Computed values

- Ge atom occupying an Ta site in amorphous Ta50Si20N30, arithmetic mean over sites: r2SCAN meta-GGA (remark: not checked against measurements; a learned potential made the glass; only 2 sites gave a value; sites were chosen for an easy hop of the host's atom) barrier to hop into a neighbouring Ta vacancy 0.82 eV
- P on Ta's site in amorphous Ta50C25N25, mean over sites: RPBE on r2SCAN geometries (remark: not checked against measurements; a learned potential made the glass; sites were chosen for an easy hop of the host's atom) barrier to hop into a neighbouring Ta vacancy 0.99 eV